Simulation summary

| Formula | Symmetry | Theory | Result |
|---|---|---|---|
| SrLa2Pt | R-3m | r2SCAN | nearest neighbours (La–Pt) 2.93 Å; nearest neighbours (Sr–Sr) 4.27 Å |
| La3CF5 | C2/c | r2SCAN | bulk over shear modulus 2.23; longitudinal sound speed 4.95 km/s; transverse sound speed 2.62 km/s; mean sound speed 2.93 km/s; Debye temperature 338 K; minimum lattice thermal conductivity 0.85 W/(m K) |
| Ca2Mg(CO3)3 | P31c | HSE06 | computed least direct gap 7.16 eV; computed band gap with spin-orbit coupling 6.69 eV |
| Cs2KBO3 | C2 | r2SCAN | mean electron effective mass 0.53 electron masses |